DFT results

theta-alumina (C2/m, no. 12), silicon at the aluminum position, charge 0, spin 1/2, on the Al site with 4 O at a mean 1.77 Å, about C1 symmetry, nucleus: O with 1 Si at 1.70 Å and 2 Al at 1.82 to 1.83 Å, 1.7 Å from the atom with the most spin | PBEsol on HSE06 geometries (remark: this charge is never the stable one) | isotropic ¹⁷O hyperfine coupling a -161 MHz | axial ¹⁷O hyperfine coupling b (A∥ = a + 2b) -13.0 MHz | quadrupole coupling eQVzz/h of ¹⁷O 3.72 MHz | net spin on the atom (in its Voronoi cell) 0.096 electrons
monoclinic hafnium oxide, defect pair of sulfur at the oxygen position and tin at the hafnium position, charge +1, spin 1/2, on the O site with 3 Hf at a mean 2.08 Å, about C1 symmetry, nucleus: O with 4 Hf at 2.15 to 2.24 Å, 2.84 Å from the atom with the most spin | r2SCAN on HSE06 geometries (remark: this charge is never the stable one; in a test radical the isotropic part was over 25% off the all-electron value) | isotropic ¹⁷O hyperfine coupling a -13.7 MHz | axial ¹⁷O hyperfine coupling b (A∥ = a + 2b) -7.16 MHz
HfZrO4 (Pc), Al on Hf's site next to Y on Zr's site, polar orthorhombic phase, Hf and Zr in alternate (001) planes, charge -1, spin 1/2, about C1 symmetry, nucleus: O with 1 Al at 1.98 Å, 1 Hf at 2.05 Å and 1 Zr at 2.21 Å, 2.47 Å from the atom with the most spin | r2SCAN on HSE06 geometries (remark: this charge is never the stable one; in a test radical the isotropic part was over 25% off the all-electron value) | isotropic ¹⁷O hyperfine coupling a -30.1 MHz | axial ¹⁷O hyperfine coupling b (A∥ = a + 2b) -22.6 MHz
monoclinic zirconia (P2<sub>1</sub>/c, no. 14), platinum at the zirconium position, charge +1, spin 1/2, about C1 symmetry, nucleus: O with 1 Pt at 1.96 Å and 2 Zr at 2.06 to 2.18 Å, 2.71 Å from the atom with the most spin | DFT-HSE06 | isotropic ¹⁷O hyperfine coupling a -2.30 MHz | axial ¹⁷O hyperfine coupling b (A∥ = a + 2b) -3.48 MHz | quadrupole coupling eQVzz/h of ¹⁷O -7.90 MHz | field-gradient asymmetry η 0.16 | net spin on the atom (in its Voronoi cell) 0.018 electrons | net p spin on the atom (in its PAW sphere) 0.013 electrons